First-principles data

When Yb2NiPdSb2 (space group P-4m2) is calculated with HSEsol, the calculated band gap is 0.0 eV.
We ran r²SCAN on Sr3Ta2HfO9 (space group P-3m1) and found that its elastic modulus C33 is 274.3 GPa, its elastic modulus C44 is 120.1 GPa, its Poisson's ratio νH in the Hill approximation is 0.300, its longitudinal acoustic velocity (polycrystalline average) is 6.269 km/s, its vt (polycrystal) is 3.349 km/s and its θD from elastic constants is 469.2 K.
We ran DFT-LDA on C14H22CuN4 (space group P-1) (pressurized to 0.5 GPa) and found that its maximum local spin moment is 0.482 μB.
When Zr4Fe2IrRh (space group P4/mmm) is calculated with r²SCAN, the DOS near EF (about ±0.2 eV) is 0.458 states/eV per atom, the spin polarization ratio near the Fermi energy is 55.58 % and the maximum local spin moment is 1.816 μB.
When YNiIn (space group C2/m) is calculated with GGA-PBEsol, the θD from elastic constants is 278.0 K.
When InNi4 (space group Immm) (spin-polarized, FM) is calculated with r²SCAN, the volume per atom is 12 Å^3/atom.
We ran r²SCAN on Sc2TaN3O (space group Immm) and found that its heat of formation is -1.7 eV/atom.
When Mo2VReTe8 (space group Imm2) ((010) biaxial strain, ε = -1%) is calculated with evGW@r2SCAN, the calculated smallest direct gap is 1.250 eV.
We ran GGA-PBEsol on MgV2O5 (space group Cmcm) (pressurized to 6 GPa) and found that its volume per atom is 12 Å^3/atom.
When NbNi4 (space group R-3m) is calculated with r²SCAN, the calculated density is 8.928 g/cm³, the average nearest-neighbor distance is 2.485 Å, the unit-cell edge length a is 2.602 Å, the c is 31.19 Å and the Ni-site bond length averaged over the 12 nearest neighbours is 2.564 Å.
When Au2CoSn (space group P4/mmm) is calculated with HSE (remark: doubtful: it includes the strain energy of another functional's geometry), the heat of formation is 0.1 eV/atom.
When MnPd2Ni (space group P4/mmm) is calculated with GGA-PBEsol (remark: not the ground state; without LO-TO splitting), the ω_max(Γ) is 240 cm-1.
We ran SOGGA on ZnHg3STe3 (space group Pmm2) and found that its optical reflectivity at a wavelength of 589 nm is 38.21 %, its index of refraction at 589 nm is 3.368, its imaginary part of the refractive index at 589 nm is 1.650, its index of refraction at 193 nm is 1.367 and its imaginary part of the refractive index at 193 nm is 2.170.
When BaCuTe2 (space group P4/nmm) (+0.5% biaxial strain in the (001) plane) is calculated with r²SCAN, the volume per atom is 31 Å^3/atom.
When LaPd2Al2 (space group P4/nmm) is calculated with GGA-PBEsol (remark: without LO-TO splitting), the ω_max(Γ) is 307 cm-1.
We ran GGA-PBEsol on Ag2Cu2Al (space group Imm2) (-3% uniaxial strain along [100], other dimensions held) (remark: doubtful) and found that its E(ε) − E(0) is 7.795 meV atom⁻¹.